Computed values

Calculations on C<sub>2</sub>H<sub>5</sub> adsorbed on a (111) rhodium surface already carrying 1.9 ethylcyclopentadienyl ligands per square nanometer (supercell area of 1.57 nm²) with rev-vdW-DF2 (remark: this method missed its lab check on clean surfaces; the clean surface's cell may differ in width) yield a change in adsorption energy from the clean surface (positive if weaker) of 0.11 eV.

Calculations on Mo(PhEt)2 adsorbed on Mo(110) precovered with 9.1 CO per nm² (1.75 nm² cell, PhEt: ethylbenzene) with optB88-vdW//rev-vdW-DF2 (remark: the same calculation in rev-vdW-DF2 missed its lab check on clean surfaces; includes a transfer of charge that depends on the cell, and is probably overstated; it binds differently on the clean surface) yield a change in adsorption energy from the clean surface (positive if weaker) of -0.25 eV.

With RPBE//rev-vdW-DF2, we obtain for HI adsorbed on Ru(0001) precovered with 1.3 dmbd per nm² (1.59 nm² cell, dmbd: 2,3-dimethylbutadiene) (remark: the same calculation in rev-vdW-DF2 missed its lab check on clean surfaces; an adsorbed state may be short-lived; the clean surface's cell may differ in width) a change in adsorption energy from the clean surface (positive if weaker) of 0.20 eV.

With r²SCAN+rVV10//rev-vdW-DF2, we obtain for Ir(EtCp)(cod) adsorbed on Ir(211) precovered with 7.7 O per nm² (1.82 nm² cell, cod: 1,5-cyclooctadiene) (remark: the same calculation in rev-vdW-DF2 missed its lab check on clean surfaces; an adsorbate's ring lies on the surface, and has nearly left its metal; it binds differently on the clean surface) a change in adsorption energy from the clean surface (positive if weaker) of 2.41 eV.